| compound | symmetry | system | method | remark | Sn impurity formation energy, referenced to bulk Sn and bulk V [eV] |
|---|---|---|---|---|---|
| VN | P-6m2 | Sn on V's site | optB86b-vdW on r2SCAN geometries | not checked against measurements | 6.75 |